## Se vacancy with added F near the interface of amorphous HfO2 on monolayer WSe2, 1.6 Å inside the WSe2 monolayer, measured from interface 1
HISS results
remark: one site in one model; one charge is only metastable; includes a wider rearrangement of the stack; its depth differs with its charge; the same calculation in HSE06 missed its lab check
thermodynamic charge transition level ε(0/-1) relative to the valence band maximum of monolayer WSe2: -0.09 eV